First-principles data

gas-phase reaction WCl5 + cyclo[OSiH2OSiH2] → W(OSiH2OSiH2Cl)Cl4, second reactant: a molecular model of a siloxane ring of two Si; surface modeled: silica by ωB97X-D3(BJ) → ΔS of reaction at 1 bar and 298 K -140.0 J/(mol K), zero-point energy correction to the reaction enthalpy 4.3 kJ/mol
amorphous InGaZnO4 generated with a cooling rate of 270 K/ps, O atom (neighbours Ga at 1.81 Å (which has 4 O), Ga at 1.82 Å (4 O), Zn at 2.00 Å (4 O); 2.37 Å from the defect) at an O vacancy (charge +2; the missing O was bonded to 1 In, 1 Ga and 1 Zn; nearest metals Zn at 2.0 Å, In at 2.3 Å, Ga at 2.5 Å, Zn at 3.1 Å and In at 3.3 Å), 1 eV broadening applied, energy calibrant: measured ZnO peak by r²SCAN with a full core hole (remark: such values missed their lab check; a learned potential made the glass) → oxygen K-edge photoabsorption onset (defined by σ reaching 0.25 Mb) 532.56 eV, intensity-weighted mean energy of the O K-edge absorption (528–548 eV) 538.84 eV, X-ray absorption peak energy E_p (O K edge, 1st of 2 peaks) 535.1 eV, energy of the 2nd of 2 maxima in the oxygen K-edge X-ray absorption spectrum 541.5 eV
diamond cubic Si [Fd-3m, cubic], Sc_i, charge +1, spin 1, about C3v symmetry, nucleus: Sc with 10 Si at 2.50 to 2.82 Å, part of the defect and with the most spin by HSE06 (remark: transition-metal guests' couplings missed their lab check; the ground state is unsure; the orbital term is left out, and may be large) → Fermi contact hyperfine coupling of ⁴⁵Sc -16.6 MHz, anisotropic hyperfine constant b of ⁴⁵Sc (A∥ = a + 2b) -3.98 MHz
CrCp2 adsorbed on hydroxylated α-Al2O3(0001), with 15.3 bridging OH per nm², molecular adsorption, coverage 0.73 nm⁻² by rev-vdW-DF2//r²SCAN+rVV10 (remark: not checked against measurements) → adsorption energy (negative if bound) -0.67 eV
surface reaction CHCHC(O)CHCCHC_ads → CCHCCHCO_ads + C2H2_ads over Ni(111) by RPBE//rev-vdW-DF2 → activation energy (E_a) relative to the adsorbed reactant state 0.61 eV
interstitial O in amorphous In-Zn oxide (In:Zn = 1:2), at a site where it rests at charge 0 as a peroxide ion, with O bonded to Zn at 1.99 Å, In at 2.13 Å, Zn at 2.45 Å, and O bonded to Zn at 2.08 Å, In at 2.30 Å, In at 2.31 Å, Fermi level at the conduction band minimum, against ½O2 by HISS (remark: a learned potential made the glass; not checked against measurements, and a related check on crystals missed; one site in one model) → defect formation energy E^f[X^q] for q = 0 0.69 eV
a-HfO2 with a surface OH coverage of 6.7 per nm², reaction O-H* + HfCp(NMe2)3 → O-Hf(C5H5)(NMe2)2* + HNMe2 (HfCp(NMe2)3 = (cyclopentadienyl)tris(dimethylamido)hafnium) at a full inhibitor layer of methanethiol (bound by MeSH + OH* → CH3S* + H2O; 3.3 per nm²), less one molecule per cell,, lateral cell area 1.19 nm², under 10 Pa of gas by transition-state theory on optB88-vdW//r²SCAN+rVV10 (remark: not checked against measurements; a spectator ligand has slipped on or left its metal; one patch of a glass that a learned potential made; with estimated vibrations) → log10 of the net rate per site in s⁻¹ at 150 °C, ignoring competing reactions 4.1, log10 of the net rate per site in s⁻¹ at 250 °C, ignoring competing reactions 3.7, log10 of the net rate per site in s⁻¹ at 350 °C, ignoring competing reactions 2.5
gaseous FeI2(CO)4⁺, rearranged, cation of: tetracarbonyldiiodoiron by ωB97M-V//ωB97X-D3(BJ) → GS spin multiplicity 2
Mo_5 on clean rutile TiO2(110), unreacted on the surface by r²SCAN+rVV10 (remark: this method missed its lab check; the program warned about an electronic state; depends on the slab's thickness; the flat form isn't level) → energy of the heaped or upright form less the flat-lying form -1.55 eV
gas-phase dissociative electron attachment e⁻ + GaMe3 → GaMe2⁻ + CH3 by ωB97M-V//ωB97X-D3(BJ) (remark: not checked against measurements) → thermochemical onset at 0 K 2.25 eV
zincblende Ge0.5Si0.5 [F-43m, cubic], Li_Si by r2SCAN (remark: this charge state isn't settled) → QTAIM charge of the Li atom with the defect in the -1 charge state 0.82 e
SiH2 on clean Ru(0001), molecular adsorption, coverage 0.99 nm⁻² by rev-vdW-DF2 (remark: the same calculation in r2SCAN+rVV10 missed its lab check; partly dissociated, with a bond stretched by over 18%; at best metastable, as a reacted form is lower in r2SCAN+rVV10) → adsorption energy (negative if bound) -4.56 eV